Simulation summary

PtTa2S2Se4, atomically thin sheet / DFT (LDA) / work function 5.48 eV
GeBiTe3 (P-31m, No. 162), atomically thin sheet, 4 monolayers / rVV10 / calculated direct band gap 0.301 eV